PBEsol on HSE06 geometries predicts that a Tc_i center in silicon (charge -1, spin 1, about Td symmetry, nucleus: Si with 4 Si at 2.31 to 2.36 Å, 4.77 Å from the atom with the most spin, mean of 4 alike) (remark: sensitive to the k-mesh; the isotropic part lacks core polarization) has an isotropic ²⁹Si hyperfine coupling a of 3.94 MHz and an axial ²⁹Si hyperfine coupling b (A∥ = a + 2b) of 0.08 MHz.